First-principles data

Q: What does r²SCAN give for the (011) surface of SrSeO4 (P21/c)?
A: The ionization potential (IP) is 7.60 eV.

Task: estimate the r²SCAN+rVV10 result for a (112) slab of ordered CdTe0.5Se0.5 (P-4m2, #115).
Answer: ionization potential (IP) 5.70 eV

Q: What does r²SCAN give for a (0001) slab of rubidium tantalum oxide (Rb8Ta6O19) (R-3, #148)?
A: The ionization potential (IP) is 5.20 eV.

Q: What does r²SCAN give for a (110) slab of chalcopyrite silver indium telluride?
A: The ionization potential (IP) is 5.37 eV.

Task: estimate the r²SCAN+U+rVV10 result for the (0001) surface of Mg4NiO4(OH)2 (P-3m1).
Answer: ionization potential (IP) 3.11 eV

Q: What does r²SCAN give for a (001) slab of hafnium zirconium nitride (HfZr2N4) (Pnma, #62)?
A: The ionization potential (IP) is 5.35 eV.

Q: What does r²SCAN give for the (100) surface of Zn3Ti2O7 (Cmc21)?
A: The ionization potential (IP) is 6.47 eV.

Task: estimate the r²SCAN result for the (110) surface of α-MgH2 (P42/mnm).
Answer: ionization potential (IP) 6.24 eV

Measurements on PbS (Fm-3m) find an ionisation energy of 5 eV (photoemission threshold).
Q: What does r²SCAN+rVV10 give for a (010) slab of lead sulfide (Cmcm, #63)?
A: The ionization potential (IP) is 4.57 eV.

Q: What does r²SCAN give for a (110) slab of barium silver indium oxide (Ba2AgInO4) (P4/mmm, #123)?
A: The ionization potential (IP) is 5.10 eV.

Q: What does r²SCAN give for the (021) surface of Gd8GaAl7O24 (P-1)?
A: The ionization potential (IP) is 6.61 eV.

Q: What does r²SCAN give for a (211) slab of copper cadmium oxide (Cu2CdO4) (I41/a, #88)?
A: The ionization potential (IP) is 6.16 eV.

Q: What does r²SCAN give for a (0001) slab of Pb2SbCl (R-3m, #166)?
A: The ionization potential (IP) is 4.56 eV.

Task: estimate the r²SCAN+rVV10 result for a (-111) slab of NbSb7F40 (P-1, #2).
Answer: ionization potential (IP) 10.80 eV

Task: estimate the r²SCAN+rVV10 result for the (100) surface of Pb18ZrTiO22 (I4).
Answer: ionization potential (IP) 4.73 eV

Q: What does r²SCAN+rVV10 give for a (10-10) slab of lutetium aluminum carbide (LuAl3C3) (P63/mmc, #194)?
A: The ionization potential (IP) is 3.97 eV.